DFT results

WC gives A15 V3Si (Pm-3n) (+1% strain applied along the [110] axis) a density of states within about 0.2 eV of the Fermi level of 1.517 states/eV per atom.
GGA-PBEsol gives Al4NAs3 (Amm2) (at 6 GPa) a density of states within about 0.2 eV of the Fermi level of 0.131 states/eV per atom.
r²SCAN+D3(BJ) predicts that Ca3CuN2O (P4/mmm) (+1% strain applied along the [001] axis) has a density of states within about 0.2 eV of the Fermi level of 0.532 states/eV per atom, an energy relative to the unstrained cell of 1.027 meV/atom and a uniaxial stress, positive in tension of 2.223 GPa.
r²SCAN predicts that Sr3Zn2Sn2 (Immm) (+3% biaxial strain parallel to (001), zero out-of-plane strain) has a density of states within about 0.2 eV of the Fermi level of 0.368 states/eV per atom, an energy relative to the unstrained cell of 14.52 meV/atom and a mean in-plane stress, positive in tension of 2.491 GPa.
HSE predicts that BaHfP2 (P4/nmm) has a density of states within about 0.2 eV of the Fermi level of 0.057 states/eV per atom.
r²SCAN predicts that CeSn (Pm-3m) has a density of states within about 0.2 eV of the Fermi level of 2.453 states/eV per atom, a mean Fermi velocity of 1.937 10⁵ m/s, a spin polarisation near the Fermi level of 70.51 % and a largest spin moment on one atom of 1.088 μB.
vdW-DF predicts that Ga3PAs2 (P-3m1) has a density of states within about 0.2 eV of the Fermi level of 0.545 states/eV per atom.
LDA predicts that SrCd5Bi4 (P-3m1) (+1% strain applied along the [11-20] axis) has a density of states within about 0.2 eV of the Fermi level of 0.283 states/eV per atom.
r²SCAN+SOC gives NiO (Pm-3m) (remark: not the ground state) a density of states within about 0.2 eV of the Fermi level of 1.018 states/eV per atom, a largest spin moment on one atom of 1.479 μB and a largest orbital moment on one atom, in size of 0.112 μB. As measured, NiO (rock salt, Fm-3m) has an ordered moment of 2 μB (for Ni).
MS-PBEl gives SrMg2Cu2 (I4/mmm) a density of states within about 0.2 eV of the Fermi level of 0.515 states/eV per atom.
vdW-DF-C09 predicts that HfZrTaSe6 (Cm) has a density of states within about 0.2 eV of the Fermi level of 0.348 states/eV per atom.
vdW-DF2 gives Bi2GeN (P6_3/mmc) (lattice fixed to that of Sc2GeN) a density of states within about 0.2 eV of the Fermi level of 0.414 states/eV per atom.
HSE predicts that LaInH6 (R-3m) has a density of states within about 0.2 eV of the Fermi level of 0.036 states/eV per atom.
HSE gives Pt2Sn3 (P2_1/m) a density of states within about 0.2 eV of the Fermi level of 0.263 states/eV per atom.
HSE predicts that Cd2Al3 (P-3m1) has a density of states within about 0.2 eV of the Fermi level of 0.366 states/eV per atom.
SCAN predicts that Ir4Zn3In3 (P2/m) (lattice fixed to that of Ir4In3Pb3) has a density of states within about 0.2 eV of the Fermi level of 0.466 states/eV per atom.